First-principles data

Crystal & Symmetry & Case & Method & Remark & Energy relative to the CsCl-type phase [meV atom⁻¹] \\
\hline
ZrCu & Cm, #8 & - & DFT-LDA & doubtful: it includes the strain energy of another functional's geometry & -38.30 \\
tetrataenite (FeNi) & - & P4/mmm symmetry prior to optimization & GGA-PBE & doubtful: it includes the strain energy of another functional's geometry & -148.4 \\